DFT results

When a neutral N vacancy (site 5 of 6) in Ga5InN6 in P3m1 (48-atom cell) is calculated with DFT (LDA) (remark: doubtful), the net μ_spin per cell is 0.009 Bohr magnetons and the largest on-site spin moment is 0.000 Bohr magnetons. When the (110) surface plane of alpha-molybdenum disilicide (6.8 Å film) is calculated with AM05 (remark: doubtful: it includes the strain energy of another functional's geometry), the γ_surf is 2.4 J/m².